First-principles data

Compound, Symmetry, System, Functional, Remark, Result
hydroxylated hexagonal La2O3(0001) with 10.0 × 10¹⁴ OH per cm², -, "band of the bend of OH bonded to two La (mixed with the bend of OH bonded to three La; one mode per cell) at the reacting site after the step O-H* + MoO2Cl2 → O-MoO2Cl* + HCl, 1.2 nm² cell", rev-vdW-DF2, "such values missed their lab check in r2SCAN+rVV10; one of several forms of this termination; the product may have lower forms; less sure, as it couples to atoms that were held", ν̃_harm 514 cm-1
"Ru(0001), with a quarter layer of O in hcp hollows (2×2)", -, "band of the C-H stretch of CH bonded to two C and Pt (4 modes per cell) at the reacting site after the step Pt(MeCp)Me3 → C9H15Pt* + H* (Pt(MeCp)Me3 dissociates at a C-H bond of the ring's methyl), 1.0 nm² cell", rev-vdW-DF2, not checked against measurements; the product may have lower forms, "integrated IR absorption intensity per cell, polarised along the surface normal 0.2 km/mol"
a-In–Ga–Zn–O with cation ratio In:Ga:Zn = 10:1:1, -, "O atom (bonded to 4 In; 3.54 Å from the defect) at an O vacancy holding two H (charge +2; as one H on metal and a hydroxyl; the missing O was bonded to 2 In and 1 Ga; nearest metals Ga at 1.8 Å, In at 2.0 Å, In at 2.3 Å, In at 3.2 Å and In at 3.5 Å)", LAK on r²SCAN geometries, such values missed their lab check; a learned potential made the glass, ¹⁷O quadrupolar coupling constant C_Q 2.29 MHz
α-cristobalite SiO2(101) with 4.9 single silanols per nm², -, "gain peak (mostly the symmetric C-H stretch of CH2 bonded to C and O) in the infrared difference spectrum (after less before, reacting groups only, field normal to the surface, 20 cm-1 line width) of the step O-H* + SiMe3(OEt) → O-SiMe2(OEt)* + CH4, 1.6 nm² cell", r²SCAN+rVV10, such values missed their lab check in r2SCAN+rVV10; the product may have lower forms, ν̃_harm 2995 cm-1
Zr3Al, Pm-3m, "antisite disorder, long-range order parameter 0.00, where 1 is ordered and 0 random", PBEsol, "a cell changed shape, which a film might not allow", Fermi-level DOS per atom 1.1 states/(eV atom); total energy per atom referenced to the perfect lattice 0.147 eV atom⁻¹
SiHCl3(a) → SiHCl2(a) + Cl(a) on Si-terminated t-MoSi2(112) predosed to a coverage of 14.5 F atoms/nm², -, 1.24 nm² cell, rev-vdW-DF2, "this method missed its lab check on clean surfaces' barriers; the layer has a lower arrangement that the search missed; the surface itself rearranges; the layer rearranges into a higher form than its reference, and a lower one may exist; may include a further rebuilding of the surface", "transition-state energy relative to the gas-phase reactant 2.79 eV; transition-state energy relative to that on the clean surface, both referenced to the gas phase 2.63 eV"
gaseous Re(SiHCl2)Cl4, -, -, ωB97M-V//ωB97X-D3(BJ), "the singlet is spin-contaminated, so the true gap may be twice this; strong spin-orbit coupling is left out", E(singlet) − E(triplet) 31.6 kJ/mol
polar orthorhombic (Pca21) HfO2 with Sc on 3.12% of the cation sites and V on 3.12% of the cation sites, -, "stress-free, one quasi-random Hf30ScVO64 cell", HSE06, not checked against measurements, BH 193 GPa; arithmetic mean of the Voigt and Reuss shear moduli 105 GPa